r2SCAN gives AgZnGa (110) (space group I4mm) (t<sub>film</sub> = 12.2 Å) an average distance from each atom to its closest neighbor of 2.687 Å, a slab thickness between the outermost nuclei of 9.867 Å and a minimum distance between any two atoms of 2.666 Å.
MS2 predicts that a neutral platinum-on-silver antisite in ZrPt<sub>6</sub>Ag (space group P4/mmm) (32-atom supercell, referenced to the pure elements) (remark: doubtful: it includes the strain energy of another functional's geometry) has a formation energy of 0.04 eV.
SevenNet-0 (machine-learned potential) predicts that a neutral aluminum-on-titanium antisite (site 2 of 3) in Ti<sub>5</sub>Al<sub>2</sub>N<sub>3</sub> (space group R-3m) (40-atom supercell, referenced to the pure elements) has a formation energy of 1.72 eV.
PBEsol gives Ga<sub>5</sub>N<sub>2</sub>P<sub>3</sub> (space group Imm2) a bulk modulus B<sub>0</sub> of 106 GPa.
HSEsol gives SrPd<sub>2</sub>Sb<sub>2</sub> (100) (space group P4/nmm) (t<sub>film</sub> = 6.9 Å) a theoretical energy band gap of 0.00 eV. Measurements on bulk SrPd2Sb2 (CaBe2Ge2 type, P4/nmm) find a band gap of 0 eV (a metal, no gap).
r2SCAN+D3(BJ) predicts that a neutral carbon vacancy defect (site 2 of 2) in Hf<sub>8</sub>C<sub>3</sub>N<sub>3</sub>S<sub>2</sub> (space group P-3m1) (48-atom simulation cell) has an electronic DOS in a window of about ±0.4 eV centered on the Fermi energy of 0.261 states/eV per atom.
HSE06 gives full-Heusler HfNi2Sn (space group Fm-3m) a theoretical energy band gap of 0.00 eV. Experiment gives it a band gap of 0 eV (Heusler, a metal, no gap).
HSE06 gives Pt<sub>5</sub>Pd<sub>3</sub> (110) (space group P4/mmm) (t<sub>film</sub> = 5.9 Å) (remark: doubtful) an electronic DOS in a window of about ±0.2 eV centered on the Fermi energy of 1.030 states/eV per atom.
PBEsol predicts that Ba2SrCa (space group P4mm) has an E<sub>f</sub> of 0.02 eV atom⁻¹.
r2SCAN predicts that Mn<sub>3</sub>FeB<sub>4</sub> (space group Pc) has an electronic DOS in a window of about ±0.4 eV centered on the Fermi energy of 0.340 states/eV per atom, a spin polarisation near the Fermi level of -22.00 % and a largest atomic spin magnetic moment of 2.342 μB.
rev-vdW-DF2 predicts that La<sub>2</sub>STe<sub>2</sub> (110) (space group Cmc2<sub>1</sub>) (t<sub>film</sub> = 8.7 Å) has an IP of 4.98 eV.
optB88-vdW gives Ca<sub>4</sub>GeTeSe<sub>4</sub> (space group I4/m) (remark: doubtful: it includes the strain energy of another functional's geometry) a mixing energy relative to Ca<sub>4</sub>GeSe<sub>5</sub> and Ca<sub>4</sub>GeTe<sub>5</sub> in the I4 structure of 4.428 meV per atom.